compound	space group	system	theory	remark	result
AgCuCl6	P312	-	vdW-DF2	-	D(E) averaged from about 0.2 eV below to about 0.2 eV above E<sub>F</sub> 1.434 states/eV per atom
NbWGe2Si2	C2/m	-1.6% biaxial strain in the (001) plane	DFT-r2SCAN	-	D(E) averaged from about 0.2 eV below to about 0.2 eV above E<sub>F</sub> 0.253 states/eV per atom; E<sub>strain</sub> 10.01 meV per atom; direction-averaged in-plane stress σ<sub>ip</sub> (positive for tension) -6.706 GPa
delafossite PdCoO2	R-3m	-	SCAN	-	D(E) averaged from about 0.2 eV below to about 0.2 eV above E<sub>F</sub> 0.119 states/eV per atom
Hg<sub>7</sub>Ag<sub>2</sub>	No. 162	keeping the Au<sub>7</sub>Ag<sub>2</sub> lattice	rSCAN	-	D(E) averaged from about 0.2 eV below to about 0.2 eV above E<sub>F</sub> 0.291 states/eV per atom
BaAg<sub>2</sub>SnSi	No. 107	-	DFT-r2SCAN	-	D(E) averaged from about 0.2 eV below to about 0.2 eV above E<sub>F</sub> 0.363 states/eV per atom
HfMo<sub>2</sub>Se<sub>2</sub>Te<sub>4</sub>	No. 156	keeping the TiMo<sub>2</sub>Se<sub>2</sub>Te<sub>4</sub> lattice	SCAN	-	D(E) averaged from about 0.2 eV below to about 0.2 eV above E<sub>F</sub> 0.234 states/eV per atom
Al5NAs2Sb2	R3m	-	MS1	-	D(E) averaged from about 0.2 eV below to about 0.2 eV above E<sub>F</sub> 0.094 states/eV per atom
TiNb<sub>3</sub>CN<sub>3</sub>	No. 160	-3% isotropic strain within the (10-10) plane	MVS	-	D(E) averaged from about 0.2 eV below to about 0.2 eV above E<sub>F</sub> 0.343 states/eV per atom
Ti<sub>4</sub>RuZn	No. 123	-	optPBE-vdW	-	D(E) averaged from about 0.2 eV below to about 0.2 eV above E<sub>F</sub> 0.715 states/eV per atom
Zr<sub>5</sub>S<sub>4</sub>	No. 87	+1.5% isotropic strain within the (001) plane	LAK	-	D(E) averaged from about 0.2 eV below to about 0.2 eV above E<sub>F</sub> 0.684 states/eV per atom
HfCrN	No. 129	-	DFT-PBEsol	-	D(E) averaged from about 0.2 eV below to about 0.2 eV above E<sub>F</sub> 0.529 states/eV per atom; VRH shear modulus G 136.9 GPa; VRH Young's modulus 351.2 GPa; C11 505.2 GPa; C12 197.5 GPa; C13 136.0 GPa
Hf<sub>2</sub>S<sub>3</sub>Te	No. 156	keeping the Pt<sub>2</sub>S<sub>3</sub>Te lattice	HSE06+D3(BJ)	doubtful: it relaxed to a cell whose proportions differ from the given one's by over 8%	D(E) averaged from about 0.2 eV below to about 0.2 eV above E<sub>F</sub> 0.156 states/eV per atom
ZrTiSe<sub>2</sub>S<sub>2</sub>	No. 10	+1.5% isotropic strain within the (100) plane	rev-vdW-DF2	-	D(E) averaged from about 0.2 eV below to about 0.2 eV above E<sub>F</sub> 0.131 states/eV per atom; E<sub>strain</sub> 3.838 meV per atom; direction-averaged in-plane stress σ<sub>ip</sub> (positive for tension) 2.012 GPa
TiTaPt<sub>2</sub>AlCu<sub>3</sub>	No. 25	-2% isotropic strain within the (001) plane	BLYP	-	D(E) averaged from about 0.2 eV below to about 0.2 eV above E<sub>F</sub> 0.646 states/eV per atom
CoNi<sub>5</sub>	No. 12	-	OFR2	-	D(E) averaged from about 0.2 eV below to about 0.2 eV above E<sub>F</sub> 1.162 states/eV per atom; spin polarisation in the vicinity of the Fermi level -73.34 %; largest single-site spin moment (m<sub>max</sub>) 1.757 Bohr magnetons
Ta<sub>2</sub>Sn	No. 139	-	PBEsol+SOC	-	D(E) averaged from about 0.2 eV below to about 0.2 eV above E<sub>F</sub> 0.451 states/eV per atom; mean Fermi velocity ⟨v<sub>F</sub>⟩ 4.624 10⁵ m/s
CrAg<sub>2</sub>	No. 63	-	DFT-PBEsol	not the ground state	D(E) averaged from about 0.2 eV below to about 0.2 eV above E<sub>F</sub> 0.577 states/eV per atom; spin polarisation in the vicinity of the Fermi level 17.78 %; largest single-site spin moment (m<sub>max</sub>) 3.622 Bohr magnetons
AuAgF5	P-1	-	DFT-PBEsol	-	D(E) averaged from about 0.2 eV below to about 0.2 eV above E<sub>F</sub> 0.155 states/eV per atom
V<sub>2</sub>CrCu	No. 123	-	DFT-HSE06	-	D(E) averaged from about 0.2 eV below to about 0.2 eV above E<sub>F</sub> 0.621 states/eV per atom; mean Fermi velocity ⟨v<sub>F</sub>⟩ 3.669 10⁵ m/s; VRH shear modulus G 75.67 GPa; VRH Young's modulus 203.4 GPa; C11 332.6 GPa; C12 144.9 GPa
MnFe<sub>3</sub>Ga<sub>4</sub>	No. 123	-	DFT (LDA)	-	D(E) averaged from about 0.2 eV below to about 0.2 eV above E<sub>F</sub> 0.968 states/eV per atom; spin polarisation in the vicinity of the Fermi level -59.16 %; VRH shear modulus G 94.56 GPa; VRH Young's modulus 246.2 GPa; C11 284.0 GPa; C12 166.3 GPa
WRh<sub>2</sub>	No. 139	-	DFT-PBEsol	-	D(E) averaged from about 0.2 eV below to about 0.2 eV above E<sub>F</sub> 0.710 states/eV per atom; mean Fermi velocity ⟨v<sub>F</sub>⟩ 5.648 10⁵ m/s; VRH shear modulus G 145.8 GPa; VRH Young's modulus 375.1 GPa; C11 540.5 GPa; C12 134.1 GPa
Au<sub>5</sub>GaP	No. 123	-	optB88-vdW	-	D(E) averaged from about 0.2 eV below to about 0.2 eV above E<sub>F</sub> 0.346 states/eV per atom
alpha-Sr2VO4	I4/mmm	+1.5% biaxial strain in the (001) plane	DFT-PBEsol	-	D(E) averaged from about 0.2 eV below to about 0.2 eV above E<sub>F</sub> 0.387 states/eV per atom; spin polarisation in the vicinity of the Fermi level 84.65 %; largest single-site spin moment (m<sub>max</sub>) 0.745 Bohr magnetons; E<sub>strain</sub> 4.705 meV per atom; direction-averaged in-plane stress σ<sub>ip</sub> (positive for tension) 3.644 GPa
HfNi2Sb	Fm-3m	-	DFT (LDA)	-	D(E) averaged from about 0.2 eV below to about 0.2 eV above E<sub>F</sub> 0.342 states/eV per atom; mean Fermi velocity ⟨v<sub>F</sub>⟩ 6.584 10⁵ m/s